Q: What does GGA-PBEsol give for rhombohedral Fe₂O₃ (R-3c) (-4.5% biaxial strain in the (0001) plane, other dimensions held) (remark: doubtful)?
A: The strain energy is 76.10 meV per atom.

Task: estimate the PET-OMAD-S (machine-learned potential) result for tetragonal AlInP₂ (P-4m2) (+1% biaxial strain in the (001) plane).
Answer: strain energy 1.391 meV per atom and mean biaxial stress (tension positive) 0.969 GPa